DFT results

According to PBE, PtPdZn₂ (space group Cmcm) has a computed E_gap of 0.0 eV.

At the PW91 level, the (11-20) SnGe surface (space group P6₃mc) (4.3 Å film, hydrogen-capped) shows a surface energy referenced to the bulk and molecular H₂ of 0.285 J m-2.

According to MACE-MPA-0 (machine-learned potential), the (110) RuRhGa₂ surface (space group Fm-3m) (4.2 Å film) has a specific surface energy of 1.6 J m-2.

According to MACE-MPA-0 (machine-learned potential), substitutional mercury on the aluminum site (HgAl) (6-fold site) in Ga₂Al₂SiO₈ (space group Cm) (1 in 4) has an energy of substitution of 8.6 eV.

At the LDA level, a 2D form of TaNbS₂Se₂ (space group C2/m) (2 layers) shows a density of states N(E) averaged over approximately EF ± 0.2 eV of 0.524 states/eV per atom.

At the PBEsol level, Sn₂FeTaO₆ (space group Fm-3m) (remark: not the ground state) shows a ΔHf of -1.7 eV/atom.

According to PBE, Ge₄S₂SeTe (space group Pm) (remark: doubtful: the gap is so narrow that the bands may be inverted) has a mh* (harmonic average over directions) of 0.203 mₑ.

According to LDA+U, a sheet of H2NiO2 (space group P-3m1) (4 layers) has a net magnetic moment μ of 0.4 μB per atom.

At the LDA level, Cs3BiAs2F18 (space group P-3) shows an electron effective mass of 2.17 mₑ.

At the revPBE level, the (100) surface of YSc4N5 (space group C2/m) (9.4 Å film) (remark: doubtful: it includes the strain energy of another functional's geometry) shows a specific surface energy of 2.8 J m-2.

According to PBE, the (10-10) VMoO₂ surface (space group P-3m1) (4.7 Å film) (remark: doubtful: the cells may differ in a second way, such as a distortion that only some of them made, so their differences needn't come from the stated change) has a density of states N(E) averaged over approximately EF ± 0.2 eV of 0.419 states/eV per atom.

At the SCAN level, substitutional scandium on the vanadium site (Sc(V)) (next to 3 Se and 3 Te) in V₂S₂SeTe (space group P3m1) (25% Sc) shows a density of states N(E) averaged over approximately EF ± 0.4 eV of 0.388 states/eV per atom, a spin polarization near EF of -7.63 %, a net magnetic moment of the simulation cell (spin only) of 3.15 μB and a largest atomic spin magnetic moment of 1.108 μB.

At the PET-MAD-S 1.6 (machine-learned potential) level, LaYB₄C₄ (space group P4/m) shows a VRH shear modulus G of 94.04 GPa, an aggregate Young's modulus Y (VRH) of 234.1 GPa, a highest Γ-point phonon frequency of the simulation cell of 1183 cm^-1, a ΔH_mix relative to YB₂C₂ (P4/mbm) and LaB₂C₂ (P4/mbm) of 18.13 meV per atom, a Poisson's ratio νH in the Hill approximation of 0.245 and a vL (polycrystal) of 7.603 km s⁻¹.

According to PET-OMat-S (machine-learned potential), the (001) surface of germanium monotelluride (GeTe) (space group Pnma) (4.3 Å film) has a specific surface energy of 0.1 J m-2.

At the r²SCAN level, LaRu₃Si₂ (space group P6/mmm) (remark: doubtful: it relaxed to a cell whose proportions differ from the given one's by over 8%) shows a density of states N(E) averaged over approximately EF ± 0.4 eV of 0.394 states/eV per atom.

According to LDA, a neutral selenium antisite on the tellurium site (SeTe) (next to 1 Ti and 2 Zr) in a sheet of ZrTiSe₂Te₂ (36-atom cell) has an E_vac − EF of 5.2 eV.